DFT results

Calculations on HgSnZr2 (P4/mmm) with PET-OMat-S (machine-learned potential) yield an elastic stiffness c44 of 57.57 GPa, a ν (Hill average) of 0.350, a polycrystalline longitudinal sound velocity of 3.888 km/s, a speed of sound (shear waves, polycrystal) of 1.865 km/s and a Debye characteristic temperature from elastic data of 223.2 K.
Calculations on AlGaInSb3 (Cm) (ε_[001] = -3%, uniaxial) with HSE06 hybrid DFT (remark: without LO-TO splitting) yield a top zone-centre optical mode of 313 cm⁻¹.
With HSE06 hybrid DFT, we obtain for CoAu2AgIn2 (R3m) (on the lattice of PdAu2AgIn2) a calculated energy gap of 0.00 eV.
With HSE06 hybrid DFT, we obtain for NaCu2VS4 (P-42m) (+1.2% uniaxial strain along [110]) a calculated min. direct gap of 2.192 eV, a strain energy of 0.357 meV/atom and an applied uniaxial stress (σ > 0 for tension) of 0.487 GPa.
With RPA@r2SCAN, we obtain for AgAlCoCu (Pmmm) (remark: doubtful: a missing or small moment may come from starting with too little spin, or none) a formation enthalpy of 0.00 eV/atom.
Calculations on C3H3BrN2S3 (P21/m) (-1% biaxial strain in the (001) plane) with rVV10 yield a calculated min. direct gap of 1.436 eV.
With DFT (PBEsol), we obtain for NbSi4Ti (F222) (ε_[010] = -1.2%, uniaxial) an atomic volume of 14.0 Å3/atom.
Calculations on C6H11NO2 (P-1) (ε_[010] = +0.5%, uniaxial) with HSE06+D3(BJ) (remark: doubtful: a label or description may not fit the structure that was computed) yield a m_e* of 2.07 mₑ.
Calculations on FHfN (R-3m) with HSE06 hybrid DFT yield a bulk modulus K of 189 GPa.
With DFT (PBEsol), we obtain for Cr3O8Zn3 (R-3m) (keeping the Mo3Zn3O8 lattice) a magnetic moment of 0.57 μB per atom.
With SG4, we obtain for Zr4C2SO (R-3m) a N(E) within ~0.2 eV of E_F of 0.266 states/eV per atom.
With DFT-LDA, we obtain for Ca2CdO3 (P-3m1) a m_e* of 0.38 mₑ.
Calculations on Cl2CrF (Immm) (under biaxial strain of +2% in the (001) plane) with r2SCAN+rVV10+SOC yield a maximum local spin moment of 2.921 μB and a highest atom-resolved orbital moment m_L in absolute value of 0.023 μB.
With MACE-MPA-0 (machine-learned potential), we obtain for B2Ni3Pd (Fmm2) an atomic volume of 9.7 Å3/atom.
Calculations on CdNO2Ta (P4mm) with SevenNet-l3i5 (machine-learned potential) yield a lowest ω_opt(Γ) (< 0 if imaginary) of -71.51 cm⁻¹.
With r2SCAN+D3(BJ), we obtain for S5Se3Sn2TiV (Pm) a N(E) within ~0.4 eV of E_F of 0.372 states/eV per atom, a spin polarization near E_F of 42.04 % and a maximum local spin moment of 1.452 μB.
With revTPSS, we obtain for MoNi (Pm-3m) an atomic volume of 13.0 Å3/atom.
Calculations on CuHfPd (I4mm) (under biaxial strain of -1% in the (110) plane) with WC yield a N(E) within ~0.2 eV of E_F of 0.399 states/eV per atom and an average Fermi velocity of 4.938 10⁵ m/s.
Calculations on C4H3BrN2 (P21/c) (under 2 GPa pressure) with DFT-LDA yield a harmonic mean of the directional hole effective masses of 1.402 mₑ.
Calculations on Ag2GaGeO6Y (C2) (under 3 GPa pressure) with r2SCAN meta-GGA yield a m_e* of 0.47 mₑ.
Calculations on AlB3Ga4P8 (Pmm2) with DFT (PBEsol) (remark: doubtful: the gap is so narrow that the bands may be inverted) yield a m_e* of 0.35 mₑ.
With r2SCAN meta-GGA, we obtain for MgO5V2 (Cmcm) (under 3 GPa pressure) (remark: doubtful) a harmonic mean of the directional hole effective masses of 5.191 mₑ.
With rev-vdW-DF2, we obtain for ordered HfS1.5Te0.5 (C2/m) (ε_[010] = +1%, uniaxial) a N(E) within ~0.4 eV of E_F of 0.147 states/eV per atom, a strain energy of 0.605 meV/atom and an applied uniaxial stress (σ > 0 for tension) of 0.958 GPa.
With HSE03, we obtain for In2MgSe4 (P-42m) a calculated min. direct gap of 1.900 eV.
Calculations on SnTe10Zr (Amm2) (under 8 GPa pressure) with r2SCAN+rVV10 yield an atomic volume of 28.1 Å3/atom.
With rev-vdW-DF2, we obtain for Hf2TiS4Se2 (Cm) an atomic volume of 21.9 Å3/atom.
With HSE06 hybrid DFT, we obtain for Ca3CdZn3 (Imm2) a N(E) within ~0.2 eV of E_F of 0.579 states/eV per atom.
With MACE-MPA-0 (machine-learned potential), we obtain for Au2GaPdSc4 (R-3m) an atomic volume of 19.3 Å3/atom.
With PET-OMat-S (machine-learned potential), we obtain for BaMg2Ag3 (P4/mmm) an atomic volume of 23.2 Å3/atom.
Calculations on H8TiN2F6 (P-3m1) (at 2 GPa) with HSE06+D3 yield a calculated energy gap of 7.23 eV.
With DFT (PBEsol), we obtain for CCl6SeSr6 (P4/mmm) an elastic stiffness c44 of 13.40 GPa, a ν (Hill average) of 0.260, a polycrystalline longitudinal sound velocity of 4.393 km/s, a speed of sound (shear waves, polycrystal) of 2.501 km/s and a Debye characteristic temperature from elastic data of 269.6 K.
With r2SCAN meta-GGA, we obtain for NiPd2Sn (P4/mmm) a formation enthalpy of -0.34 eV/atom.